DFT results

formula & case & functional & remark & C_Q(¹⁷O) [MHz] \\
\hline
amorphous InGaZnO4 & O atom (bonded to 1 In, 1 Ga and 2 Zn; 2.49 Å from the defect) at an O vacancy holding one H (charge -1; as H on metal; the missing O was bonded to 2 In and 2 Zn; nearest metals Zn at 1.6 Å, Zn at 2.2 Å, In at 2.3 Å, In at 2.6 Å and Zn at 3.1 Å) & LAK on r²SCAN geometries & such values missed their lab check; a learned potential made the glass; it may ionize in a larger cell; metals trap two of the electrons, and in HSE06 such forms are almost never as stable as charge +1; includes a lasting rearrangement of the glass & 1.35 \\
amorphous In-Ga-Zn oxide (In:Ga:Zn = 1:2:1) & O atom (bonded to 1 In, 1 Ga and 1 Zn; to 2 In, 1 Ga and 1 Zn without the defect; 3.02 Å from the defect) at an O vacancy (charge +2; the missing O was bonded to 3 Ga; nearest metals Ga at 2.5 Å, Ga at 2.7 Å, Ga at 3.3 Å, Zn at 3.3 Å and Zn at 3.4 Å) & LAK on r²SCAN geometries & such values missed their lab check; a learned potential made the glass; includes a lasting rearrangement of the glass; the sign means little, as η is near 1 & 3.84 \\
amorphous In-Ga-Zn-O (In:Ga:Zn = 3:1:1) & O atom (bonded to 2 In and 2 Ga; 3.61 Å from the defect) at interstitial H (charge +1; as a hydroxyl; nearest metals In at 2.4 Å, In at 2.5 Å, In at 2.6 Å, Ga at 3.1 Å and In at 3.1 Å) & HSE06 on r²SCAN geometries & such values missed their lab check; a learned potential made the glass & 4.48 \\